IrCu15 [P-6m2] by PBEsol -> DOS within ~0.4 eV of E<sub>F</sub> 0.431 states/eV per atom, isotropic shear modulus μ (Hill approximation) 55.51 GPa, VRH-averaged elastic modulus E 150.8 GPa, stiffness matrix element C11 255.5 GPa, stiffness matrix element C12 162.1 GPa, stiffness matrix element C13 116.1 GPa
monoclinic Ni<sub>9</sub>Nb<sub>4</sub>Ti<sub>2</sub> [Cm] by HSE06 -> DOS within ~0.4 eV of E<sub>F</sub> 0.627 states/eV per atom
AgTe2O5 [C2/c] by rev-vdW-DF2 -> DOS within ~0.4 eV of E<sub>F</sub> 0.250 states/eV per atom
orthorhombic PdFeBaP<sub>2</sub> [F222] by BLYP -> DOS within ~0.4 eV of E<sub>F</sub> 0.576 states/eV per atom, maximum site-projected spin moment 1.943 μB
orthorhombic Hf<sub>2</sub>CuCeN<sub>4</sub> [Cmcm], (001)-plane biaxial strain: +1.6% by HSE06 -> DOS within ~0.4 eV of E<sub>F</sub> 0.100 states/eV per atom, spin polarization near the Fermi level 54.80 %, maximum site-projected spin moment 0.810 μB
trigonal Cd<sub>2</sub>SnPb<sub>3</sub>Te<sub>6</sub> [P-3m1] by vdW-DF2 -> DOS within ~0.4 eV of E<sub>F</sub> 0.147 states/eV per atom
trigonal FeMnCsO<sub>6</sub> [P-31m] by PBEsol (remark: not the ground state) -> DOS within ~0.4 eV of E<sub>F</sub> 0.439 states/eV per atom, spin polarization near the Fermi level 26.52 %, maximum site-projected spin moment 1.380 μB
Pd2CuGe [Pmmn], on the lattice of Pd2CuSn by PBEsol -> DOS within ~0.4 eV of E<sub>F</sub> 0.473 states/eV per atom